O8 Pb1 Sb2 Sn1 (C2/m) by GW (G0W0@r²SCAN) => theoretical minimum direct band gap 3.697 eV
As1 Ba1 Cd1 F1 (P4/nmm), -0.75% uniaxial strain along [001] by GW (G0W0@HSE06) => theoretical minimum direct band gap 1.910 eV
As2 B1 Ga2 P1 (Imm2), +3% biaxial strain in the (001) plane, other dimensions held by DFT-r2SCAN => theoretical minimum direct band gap 0.898 eV
ordered Si0.5Ge0.375Sn0.125 (Amm2), at 1 GPa by rSCAN (remark: doubtful: the gap is so narrow that the bands may be crossed or inverted) => theoretical minimum direct band gap 0.366 eV
BeCdO2 (I-42d) by DFT-HSE06 => theoretical minimum direct band gap 3.033 eV, Voigt–Reuss–Hill shear modulus 63.35 GPa, E_Hill 167.0 GPa, elastic stiffness coefficient c11 260.0 GPa, elastic stiffness coefficient c12 124.6 GPa, elastic stiffness coefficient c13 131.4 GPa
H7 Sr1 Ta1 (P2_1/m), at 3 GPa by DFT-HSE06 => theoretical minimum direct band gap 2.470 eV
Na1 Nb1 O6 W1 (P-42_1m), +1% biaxial strain in the (001) plane, other dimensions held by evGW0@r²SCAN => theoretical minimum direct band gap 4.148 eV
I1 Li6 O5 P1 (F-43m), +2% biaxial strain in the (001) plane by DD-PBE0 => theoretical minimum direct band gap 8.136 eV
C5H5NTe3 (P-1), at 4.5 GPa by PBE0-1/3 (remark: doubtful) => theoretical minimum direct band gap 2.051 eV
InAl4P4As (I-4) by DFT-PBEsol => theoretical minimum direct band gap 1.960 eV
Al4B2N4AsP (Cm) by r²SCAN+D3(BJ)-ATM => theoretical minimum direct band gap 1.449 eV
C17H15NO4 (P1), +2% biaxial strain in the (001) plane by TM => theoretical minimum direct band gap 2.383 eV